{"compound": "Nb₂BaNaO₅N", "space_group": "Cm", "method": "at 0 K, r2SCAN", "largest clamped Pockels coefficient r [pm/V]": 60.85, "largest clamped n³r [pm/V]": 707.3, "largest clamped n³r over the permittivity along the field [pm/V]": 12.56}
{"compound": "In₂Se₅", "space_group": "C2", "method": "at 0 K, r2SCAN+rVV10", "largest clamped Pockels coefficient r [pm/V]": 16.19, "largest clamped n³r [pm/V]": 392.5, "clamped n³r over the permittivity along the field in the best direction [pm/V]": 22.99}
{"compound": "LiAsSeS", "space_group": "Cc", "method": "at 0 K, r2SCAN+rVV10", "largest clamped Pockels coefficient r [pm/V]": 19.38, "largest clamped n³r [pm/V]": 493.9, "clamped n³r over the permittivity along the field in the best direction [pm/V]": 34.22}
{"compound": "HfBeN₂", "space_group": "P3m1", "method": "at 0 K, r2SCAN", "largest clamped Pockels coefficient r [pm/V]": 2.77, "largest clamped n³r over the permittivity along the field [pm/V]": 1.27, "clamped n³r in the best direction [pm/V]": 47.4}
{"compound": "SnSr₃BaS₅", "space_group": "P1", "method": "at 0 K, r2SCAN+rVV10", "largest clamped Pockels coefficient r [pm/V]": 10.28, "clamped n³r in the best direction [pm/V]": 125.3, "largest clamped n³r over the permittivity along the field [pm/V]": 7.07}
{"compound": "ordered Sc₀.₅Al₀.₅N", "space_group": "P3m1", "method": "at 0 K, r2SCAN", "largest clamped Pockels coefficient r [pm/V]": 2.95, "largest clamped n³r over the permittivity along the field [pm/V]": 3.22, "clamped n³r in the best direction [pm/V]": 38.4}
{"compound": "RbTiO₁₀N₃", "space_group": "P2₁", "method": "at 0 K, r2SCAN+rVV10", "largest clamped Pockels coefficient r [pm/V]": 38.20, "largest clamped n³r [pm/V]": 172.9, "clamped n³r over the permittivity along the field in the best direction [pm/V]": 22.72}
{"compound": "V₄Ba₂KSi₂N₁₁", "space_group": "P4bm", "method": "at 0 K, r2SCAN", "largest clamped Pockels coefficient r [pm/V]": 7.31, "largest clamped n³r [pm/V]": 141.5, "clamped n³r over the permittivity along the field in the best direction [pm/V]": 9.12}
{"compound": "Ag4AsPSe6", "space_group": "Cm", "method": "at 0 K, r2SCAN", "largest clamped Pockels coefficient r [pm/V]": 9.55, "largest clamped n³r [pm/V]": 320.8, "clamped n³r over the permittivity along the field in the best direction [pm/V]": 19.27}
{"compound": "VBe₂N₃", "space_group": "P1", "method": "at 0 K, r2SCAN", "largest clamped Pockels coefficient r [pm/V]": 4.75, "clamped n³r in the best direction [pm/V]": 93.8, "largest clamped n³r over the permittivity along the field [pm/V]": 6.30}
{"compound": "LiSi₂As₃", "space_group": "Cmc2₁", "method": "at 0 K, LDA", "largest clamped Pockels coefficient r [pm/V]": 7.44, "largest clamped n³r [pm/V]": 335.2, "largest clamped n³r over the permittivity along the field [pm/V]": 22.00}
{"compound": "TlKSe", "space_group": "R3m", "method": "at 0 K, r2SCAN+rVV10", "largest clamped Pockels coefficient r [pm/V]": 11.75, "largest clamped n³r [pm/V]": 163.6, "clamped n³r over the permittivity along the field in the best direction [pm/V]": 16.50}
{"compound": "VGaO₄", "space_group": "I4̄", "method": "at 0 K, r2SCAN", "largest clamped Pockels coefficient r [pm/V]": 1.90, "largest clamped n³r over the permittivity along the field [pm/V]": 1.61, "clamped n³r in the best direction [pm/V]": 8.9}
{"compound": "LiBa2InTe3", "space_group": "P63mc", "method": "at 0 K, r2SCAN+rVV10", "largest clamped Pockels coefficient r [pm/V]": 1.52, "largest clamped n³r [pm/V]": 31.1, "clamped n³r over the permittivity along the field in the best direction [pm/V]": 2.22}
{"compound": "AlTiTaO6", "space_group": "Pc", "method": "at 0 K, r2SCAN", "largest clamped Pockels coefficient r [pm/V]": 5.38, "largest clamped n³r [pm/V]": 72.1, "largest clamped n³r over the permittivity along the field [pm/V]": 1.53}
{"compound": "sulvanite Cu3VS4", "space_group": "P-43m", "method": "at 0 K, r2SCAN", "largest clamped Pockels coefficient r [pm/V]": 0.17, "clamped n³r in the best direction [pm/V]": 3.0, "largest clamped n³r over the permittivity along the field [pm/V]": 0.42}